Relaxed structures from a DFT study of Sn on Ge's site next to a vacancy of Si in SiGe (F-43m)

They can include metastable forms and reference structures, such as a clean host or a free molecule. Learned potentials proposed many of the starting structures, and made any amorphous part.

A periodic cell (Ge255Si255Sn, charge -1, net moment 1 μB), relaxed in r2SCAN:
511
Lattice="0 0 22.1869 -22.1869 0 0 0 -22.1869 0" pbc="T T T"
Ge -13.864 -22.184 0
Ge -16.638 -19.411 0
Ge -11.092 -19.412 0.005
Ge -5.545 -19.412 0.006
Ge 0 -19.412 -0.001
Ge -19.414 -16.638 0.001
Ge -13.866 -16.638 0.005
Ge -8.32 -16.64 0.008
Ge -2.774 -16.638 0.001
Ge -16.64 -13.861 0.007
Ge -11.094 -13.866 0.008
Ge -5.547 -13.866 0.002
Ge 0.001 -13.863 -0.001
Ge -13.866 -11.091 0.006
Ge -8.32 -11.093 0.002
Ge -2.771 -11.09 -0.002
Ge -11.091 -8.32 0.001
Ge -5.544 -8.318 -0.002
Ge -13.865 -5.547 -0.001
Ge -8.316 -5.545 -0.001
Ge -11.092 -2.773 0.001
Ge -8.314 0.001 0.006
Si -20.799 -20.8 1.383
Si -15.254 -20.8 1.387
Si -9.707 -20.801 1.391
Si -4.157 -20.801 1.384
Si -18.027 -18.027 1.387
Si -12.481 -18.028 1.392
Si -6.937 -18.029 1.395
Si -1.39 -18.027 1.387
Si -20.802 -15.252 1.387
Si -15.255 -15.254 1.391
Si -9.71 -15.257 1.396
Si -4.163 -15.254 1.39
Si -18.028 -12.475 1.387
Si -12.483 -12.483 1.395
Si -6.936 -12.482 1.39
Si -1.388 -12.479 1.386
Si -20.8 -9.703 1.382
Si -15.255 -9.703 1.384
Si -9.708 -9.709 1.39
Si -4.16 -9.706 1.386
Si -18.026 -6.927 1.376
Si -12.481 -6.936 1.387
Si -6.933 -6.934 1.386
Si -1.385 -6.931 1.381
Si -20.796 -4.156 1.375
Si -15.254 -4.159 1.383
Si -9.706 -4.161 1.387
Si -4.157 -4.159 1.382
Si -18.026 -1.385 1.382
Si -12.48 -1.387 1.387
Si -6.929 -1.387 1.387
Si -1.381 -1.385 1.376
Ge -19.414 -19.414 2.773
Ge -13.869 -19.415 2.777
Ge -8.327 -19.415 2.783
Ge -2.779 -19.413 2.774
Ge -16.641 -16.642 2.777
Ge -11.098 -16.644 2.785
Ge -5.551 -16.641 2.779
Ge -0.002 -16.639 2.773
Ge -19.414 -13.864 2.773
Ge -13.869 -13.873 2.784
Ge -8.323 -13.869 2.78
Ge -2.775 -13.866 2.775
Ge -16.64 -11.096 2.776
Ge -11.094 -11.097 2.779
Ge -5.548 -11.094 2.775
Ge 0 -11.091 2.771
Ge -19.412 -8.317 2.766
Ge -13.866 -8.326 2.774
Ge -8.32 -8.321 2.774
Ge -2.772 -8.318 2.77
Ge -22.184 -5.543 2.765
Ge -16.64 -5.547 2.769
Ge -11.093 -5.549 2.773
Ge -5.545 -5.546 2.771
Ge -19.413 -2.773 2.768
Ge -13.868 -2.774 2.773
Ge -8.318 -2.773 2.773
Ge -2.771 -2.771 2.766
Ge -16.641 0 2.773
Ge -11.096 0 2.777
Ge -5.55 0.001 2.776
Ge -0.001 0.001 2.769
Si -18.03 -20.803 4.16
Si -12.486 -20.805 4.166
Si -6.944 -20.803 4.171
Si -1.394 -20.801 4.154
Si -20.803 -18.027 4.159
Si -15.259 -18.033 4.166
Si -9.718 -18.035 4.175
Si -4.168 -18.03 4.166
Si -18.029 -15.254 4.161
Si -12.489 -15.265 4.175
Si -6.941 -15.259 4.168
Si -1.391 -15.255 4.162
Si -20.803 -12.48 4.16
Si -15.257 -12.49 4.171
Si -9.712 -12.487 4.168
Si -4.164 -12.483 4.163
Si -18.029 -9.709 4.155
Si -12.484 -9.714 4.166
Si -6.936 -9.71 4.163
Si -1.388 -9.707 4.159
Si -20.801 -6.933 4.153
Si -15.255 -6.94 4.154
Si -9.709 -6.938 4.162
Si -4.161 -6.934 4.159
Si -18.029 -4.162 4.155
Si -12.481 -4.162 4.159
Si -6.934 -4.162 4.16
Si -1.387 -4.16 4.153
Si -20.803 -1.388 4.155
Si -15.256 -1.389 4.16
Si -9.708 -1.388 4.161
Si -4.163 -1.388 4.155
Ge -0.01 -19.413 5.538
Ge -19.415 -16.64 5.547
Ge -2.78 -16.641 5.55
Ge -0.003 -13.867 5.548
Ge -19.414 -11.095 5.546
Ge -2.776 -11.094 5.547
Ge -16.641 -8.328 5.541
Ge -11.095 -8.326 5.55
Ge -5.548 -8.322 5.547
Ge 0 -8.32 5.543
Ge -13.867 -5.556 5.538
Ge -19.415 -5.55 5.541
Ge -8.321 -5.549 5.547
Ge -2.774 -5.546 5.543
Ge -16.645 -2.778 5.543
Ge -11.093 -2.774 5.547
Ge -5.548 -2.773 5.546
Ge -0.004 -2.774 5.541
Ge -19.418 -0.004 5.543
Ge -2.781 0 5.541
Ge -16.644 -19.421 5.552
Ge -11.109 -19.421 5.566
Ge -5.558 -19.415 5.556
Ge -13.875 -16.656 5.566
Ge -8.33 -16.646 5.557
Ge -16.642 -13.884 5.564
Ge -11.1 -13.876 5.557
Ge -5.552 -13.87 5.551
Ge -13.869 -11.104 5.556
Ge -8.324 -11.099 5.551
Ge -13.874 -0.003 5.552
Ge -8.338 -0.001 5.565
Si -20.815 -20.803 6.92
Si -15.266 -20.812 6.945
Si -4.165 -20.802 6.935
Si -18.033 -18.032 6.935
Si -6.951 -18.036 6.947
Si -1.391 -18.028 6.933
Si -20.803 -15.255 6.934
Si -9.721 -15.267 6.948
Si -4.17 -15.259 6.939
Si -18.029 -12.483 6.935
Si -12.489 -12.498 6.947
Si -6.942 -12.488 6.94
Si -1.391 -12.483 6.935
Si -20.802 -9.708 6.932
Si -15.256 -9.712 6.935
Si -9.712 -9.716 6.939
Si -4.164 -9.71 6.935
Si -18.029 -6.944 6.924
Si -12.482 -6.937 6.933
Si -6.936 -6.938 6.935
Si -1.389 -6.935 6.931
Si -20.804 -4.163 6.926
Si -15.256 -4.175 6.919
Si -9.709 -4.162 6.934
Si -4.162 -4.162 6.932
Si -18.031 -1.391 6.93
Si -12.485 -1.392 6.935
Si -6.937 -1.388 6.935
Si -1.397 -1.388 6.924
Si -9.741 -20.812 6.966
Si -12.504 -18.05 6.965
Si -15.265 -15.287 6.966
Ge -19.433 -19.414 8.3
Ge -8.344 -19.421 8.339
Ge -2.778 -19.414 8.321
Ge -11.111 -16.657 8.338
Ge -5.559 -16.646 8.327
Ge -0.004 -16.64 8.32
Ge -19.413 -13.87 8.321
Ge -13.875 -13.89 8.339
Ge -8.33 -13.877 8.327
Ge -2.78 -13.869 8.322
Ge -16.641 -11.099 8.324
Ge -11.099 -11.106 8.327
Ge -5.552 -11.098 8.322
Ge -0.002 -11.095 8.32
Ge -19.415 -8.322 8.319
Ge -13.868 -8.324 8.321
Ge -8.323 -8.326 8.322
Ge -2.775 -8.322 8.319
Ge -16.643 -5.561 8.305
Ge -11.094 -5.55 8.32
Ge -5.549 -5.548 8.32
Ge -0.002 -5.548 8.317
Ge -19.42 -2.779 8.312
Ge -13.867 -2.792 8.3
Ge -8.324 -2.773 8.321
Ge -2.776 -2.774 8.319
Ge -16.653 -0.012 8.327
Ge -5.552 0 8.324
Ge -0.014 -0.002 8.305
Ge -13.894 -19.44 8.362
Ge -16.646 -16.692 8.368
Ge -11.146 -0.005 8.368
Si -18.058 -20.796 9.691
Si -6.943 -20.805 9.714
Si -1.387 -20.8 9.704
Si -9.746 -18.053 9.735
Si -20.802 -18.027 9.704
Si -4.166 -18.03 9.709
Si -18.03 -15.261 9.711
Si -12.507 -15.293 9.735
Si -6.952 -15.267 9.717
Si -1.391 -15.254 9.708
Si -20.801 -12.481 9.707
Si -15.259 -12.489 9.714
Si -9.72 -12.498 9.717
Si -4.169 -12.486 9.711
Si -18.027 -9.708 9.707
Si -12.483 -9.713 9.709
Si -6.939 -9.715 9.711
Si -1.39 -9.708 9.707
Si -20.803 -6.935 9.705
Si -15.253 -6.934 9.704
Si -9.708 -6.937 9.708
Si -4.162 -6.936 9.707
Si -18.031 -4.18 9.685
Si -12.481 -4.161 9.704
Si -6.935 -4.16 9.707
Si -1.388 -4.162 9.705
Si -20.82 -1.39 9.685
Si -15.249 -1.418 9.69
Si -9.714 -1.389 9.711
Si -4.162 -1.387 9.707
Si -12.579 -20.846 9.8
Si -15.3 -18.125 9.799
Ge -22.184 -19.415 11.093
Ge -11.15 -19.439 11.128
Ge -5.553 -19.416 11.097
Ge -13.893 -16.696 11.128
Ge -8.344 -16.657 11.104
Ge -19.42 -16.636 11.094
Ge -2.777 -16.641 11.094
Ge -16.641 -13.877 11.102
Ge -11.11 -13.891 11.104
Ge -5.558 -13.875 11.096
Ge -0.004 -13.864 11.093
Ge -19.413 -11.094 11.095
Ge -13.869 -11.099 11.097
Ge -8.329 -11.104 11.096
Ge -2.778 -11.095 11.093
Ge -16.639 -8.319 11.092
Ge -11.095 -8.324 11.094
Ge -5.548 -8.325 11.093
Ge -0.001 -8.32 11.092
Ge -8.318 -5.551 11.093
Ge -19.413 -5.546 11.085
Ge -13.869 -5.543 11.093
Ge -2.774 -5.547 11.092
Ge -16.657 -2.79 11.054
Ge -11.09 -2.779 11.094
Ge -5.548 -2.772 11.095
Ge 0.001 -2.773 11.085
Ge -19.43 -0.016 11.054
Ge -8.331 -0.001 11.102
Ge -2.773 0.001 11.092
Ge -16.68 -19.565 11.208
Ge -14.02 -0.04 11.208
Si -17.906 -1.265 12.414
Si -20.782 -20.798 12.469
Si -9.726 -20.81 12.492
Si -4.161 -20.801 12.48
Si -12.59 -18.136 12.546
Si -18.034 -18.033 12.473
Si -6.943 -18.034 12.486
Si -1.387 -18.026 12.477
Si -15.264 -15.272 12.492
Si -9.743 -15.289 12.497
Si -4.165 -15.256 12.482
Si -20.805 -15.249 12.482
Si -18.028 -12.483 12.482
Si -12.487 -12.489 12.486
Si -6.945 -12.492 12.485
Si -1.39 -12.477 12.481
Si -20.798 -9.704 12.479
Si -15.254 -9.707 12.48
Si -9.71 -9.711 12.482
Si -4.158 -9.705 12.482
Si -18.022 -6.926 12.476
Si -12.48 -6.933 12.477
Si -6.931 -6.936 12.481
Si -1.371 -6.917 12.479
Si -9.703 -4.165 12.481
Si -4.157 -4.158 12.479
Si -20.753 -4.113 12.472
Si -15.252 -4.142 12.469
Si -12.487 -1.394 12.473
Si -6.937 -1.387 12.482
Si -1.379 -1.382 12.476
Sn -16.069 -21.616 13.31
Ge -19.323 -2.682 13.815
Ge -22.174 -22.177 13.855
Ge -11.12 -22.183 13.882
Ge -14.035 -19.581 13.897
Ge -19.423 -19.384 13.869
Ge -8.332 -19.419 13.871
Ge -2.773 -19.412 13.865
Ge -16.636 -16.665 13.882
Ge -11.149 -16.695 13.871
Ge -5.552 -16.643 13.868
Ge -0.008 -16.63 13.866
Ge -19.413 -13.869 13.871
Ge -13.872 -13.878 13.871
Ge -8.339 -13.885 13.868
Ge -2.779 -13.863 13.866
Ge -16.64 -11.095 13.867
Ge -11.097 -11.098 13.868
Ge -5.55 -11.097 13.865
Ge 0.002 -11.09 13.866
Ge -19.408 -8.313 13.862
Ge -13.866 -8.319 13.865
Ge -8.317 -8.325 13.866
Ge -2.764 -8.31 13.863
Ge -11.084 -5.555 13.866
Ge -22.155 -5.515 13.852
Ge -16.63 -5.534 13.855
Ge -5.544 -5.544 13.866
Ge -13.838 -2.783 13.869
Ge -8.323 -2.772 13.87
Ge -2.767 -2.767 13.862
Ge -5.548 0.001 13.867
Si -1.379 -20.798 15.246
Si -17.908 -20.724 15.153
Si -20.785 -6.912 15.244
Si -15.252 -6.926 15.246
Si -18.001 -4.112 15.223
Si -1.366 -4.145 15.244
Si -20.753 -1.36 15.223
Si -15.177 -1.268 15.153
Si -12.475 -20.763 15.282
Si -6.937 -20.801 15.255
Si -20.812 -18.012 15.255
Si -15.217 -18.021 15.282
Si -9.712 -18.028 15.262
Si -4.161 -18.027 15.253
Si -18.022 -15.26 15.252
Si -12.482 -15.258 15.262
Si -6.935 -15.254 15.256
Si -1.393 -15.247 15.254
Si -20.799 -12.478 15.253
Si -15.255 -12.483 15.255
Si -9.707 -12.482 15.256
Si -4.16 -12.476 15.254
Si -18.025 -9.703 15.251
Si -12.481 -9.707 15.253
Si -6.929 -9.707 15.254
Si -1.38 -9.697 15.251
Si -9.701 -6.939 15.254
Si -4.151 -6.926 15.251
Si -12.465 -4.171 15.255
Si -6.932 -4.158 15.253
Si -9.714 -1.381 15.252
Si -4.157 -1.384 15.25
Ge -2.767 -22.182 16.634
Ge -19.322 -22.144 16.551
Ge -22.183 -19.408 16.636
Ge -5.548 -19.413 16.64
Ge -19.414 -16.636 16.643
Ge -8.321 -16.639 16.641
Ge -2.774 -16.639 16.64
Ge -16.641 -13.868 16.643
Ge -11.092 -13.867 16.641
Ge -5.546 -13.864 16.64
Ge 0 -13.863 16.64
Ge -19.411 -11.089 16.638
Ge -13.867 -11.094 16.64
Ge -8.318 -11.093 16.64
Ge -2.769 -11.086 16.637
Ge -22.175 -8.304 16.631
Ge -16.636 -8.313 16.634
Ge -11.093 -8.32 16.64
Ge -5.54 -8.315 16.637
Ge -19.39 -5.512 16.615
Ge -13.862 -5.543 16.636
Ge -8.317 -5.547 16.64
Ge -2.758 -5.535 16.631
Ge -11.09 -2.773 16.643
Ge -5.543 -2.771 16.638
Ge -22.153 -2.749 16.615
Ge -16.597 -2.681 16.551
Ge -8.322 0 16.643
Ge -13.823 -22.182 16.659
Ge -16.636 -19.369 16.659
Ge -11.074 -19.411 16.664
Ge -13.865 -16.62 16.664
Si -20.75 -20.791 17.979
Si -15.244 -20.79 18.017
Si -9.693 -20.797 18.043
Si -4.157 -20.799 18.024
Si -18.027 -18.008 18.046
Si -12.473 -18.019 18.034
Si -6.933 -18.026 18.028
Si -1.385 -18.026 18.027
Si -9.706 -15.252 18.031
Si -4.16 -15.252 18.027
Si -20.8 -15.249 18.028
Si -15.251 -15.239 18.043
Si -18.026 -12.477 18.026
Si -12.48 -12.479 18.029
Si -6.933 -12.479 18.029
Si -1.385 -12.474 18.026
Si -20.795 -9.696 18.02
Si -15.253 -9.703 18.024
Si -9.706 -9.706 18.027
Si -4.156 -9.702 18.026
Si -18.019 -6.912 18.01
Si -12.48 -6.932 18.027
Si -6.928 -6.931 18.026
Si -1.378 -6.924 18.02
Si -9.703 -4.16 18.027
Si -4.15 -4.154 18.02
Si -20.785 -4.144 18.011
Si -15.245 -4.11 17.979
Si -17.999 -1.358 17.986
Si -12.462 -1.386 18.046
Si -6.931 -1.386 18.026
Si -1.366 -1.378 18.01
Ge -22.153 -22.174 19.38
Ge -16.628 -22.174 19.404
Ge -11.079 -22.185 19.427
Ge -19.41 -19.407 19.413
Ge -13.863 -19.409 19.415
Ge -8.309 -19.412 19.425
Ge -2.772 -19.412 19.412
Ge -16.638 -16.625 19.427
Ge -11.09 -16.637 19.422
Ge -5.546 -16.639 19.415
Ge 0 -16.638 19.413
Ge -19.413 -13.862 19.415
Ge -13.866 -13.855 19.425
Ge -8.319 -13.866 19.417
Ge -2.772 -13.863 19.412
Ge -22.183 -11.085 19.409
Ge -16.639 -11.09 19.412
Ge -11.092 -11.092 19.415
Ge -5.544 -11.09 19.413
Ge -19.405 -8.304 19.401
Ge -13.865 -8.318 19.413
Ge -8.316 -8.318 19.412
Ge -2.767 -8.313 19.408
Ge -22.175 -5.534 19.4
Ge -16.628 -5.513 19.38
Ge -11.091 -5.546 19.413
Ge -5.538 -5.542 19.409
Ge -19.391 -2.75 19.382
Ge -13.86 -2.769 19.413
Ge -8.316 -2.772 19.415
Ge -2.758 -2.765 19.401
Ge -5.543 0.002 19.412
Si -18.021 -20.797 20.795
Si -12.477 -20.797 20.802
Si -6.926 -20.8 20.807
Si -1.369 -20.798 20.782
Si -20.802 -18.026 20.8
Si -15.25 -18.023 20.802
Si -9.704 -18.025 20.806
Si -4.16 -18.026 20.802
Si -6.934 -15.254 20.804
Si -1.387 -15.251 20.8
Si -18.028 -15.245 20.809
Si -12.479 -15.25 20.806
Si -20.8 -12.474 20.798
Si -15.254 -12.472 20.807
Si -9.708 -12.48 20.804
Si -4.16 -12.478 20.801
Si -18.025 -9.697 20.792
Si -12.48 -9.706 20.802
Si -6.932 -9.706 20.801
Si -1.384 -9.702 20.797
Si -20.795 -6.925 20.79
Si -15.252 -6.916 20.782
Si -9.704 -6.933 20.8
Si -4.156 -6.93 20.797
Si -12.479 -4.161 20.8
Si -6.928 -4.159 20.798
Si -1.379 -4.154 20.79
Si -18.019 -4.145 20.78
Si -20.785 -1.378 20.78
Si -15.251 -1.38 20.795
Si -9.698 -1.387 20.809
Si -4.151 -1.385 20.792
Ge -19.409 -22.182 22.181
Ge -2.763 -22.184 22.175
Ge -19.411 -11.086 22.182
Ge -22.182 -8.313 22.18
Ge -16.637 -8.309 22.175
Ge -19.406 -5.536 22.171
Ge -2.767 -5.542 22.18
Ge -22.176 -2.765 22.171
Ge -16.636 -2.768 22.181
Ge -5.54 -2.77 22.182
